formula & case & functional & remark & result \\
\hline
tetragonal (P42/nmc) ZrO2 with Co on 3.12% of the cation sites and compensating vacancies on 1.56% of the O sites & stress-free, one quasi-random Zr31CoO63 cell & r²SCAN+rVV10 & - & ECN of Co 4.4; mean bond length at Co sites 2.055 Å; ECN of Zr 6.7; mean bond length at Zr sites 2.155 Å; ECN of O 3.4; mean bond length at O sites 2.153 Å \\
HfO2 in the tetragonal P42/nmc structure with Co replacing 6.25% of the cations, charge-balanced by vacancies on 3.12% of the O sites & zero stress, one Hf30Co2O62 special quasirandom structure (SQS) & r²SCAN+rVV10 & the tetragonal cell is distorted, and is tetragonal only on average & ECN of Co 5.0; mean bond length at Co sites 2.061 Å; ECN of Hf 6.7; mean bond length at Hf sites 2.132 Å; ECN of O 3.4; mean bond length at O sites 2.130 Å \\
Hf0.5Zr0.5O2 in the tetragonal P42/nmc structure with Co replacing 3.12% of the cations, charge-balanced by vacancies on 1.56% of the O sites & zero stress, one Zr16Hf15CoO63 special quasirandom structure (SQS) & r²SCAN+rVV10 & - & ECN of Co 4.3; mean bond length at Co sites 2.047 Å; ECN of Hf 6.6; mean bond length at Hf sites 2.134 Å; ECN of Zr 6.7; mean bond length at Zr sites 2.154 Å \\